{"compound": "tetragonal cadmium zinc sulfide (CdZnS2)", "space_group": "I-42d", "system": "(100) surface", "method": "DFT-r2SCAN", "surface energy σ [J/m²]": 0.69}